{"formula": "AlTiLaGe₂", "sg": "I-4m2, tetragonal", "xc": "DFT (r2SCAN)", "remark": "doubtful", "electrical resistivity at 300 K [μΩ-cm]": 93.9}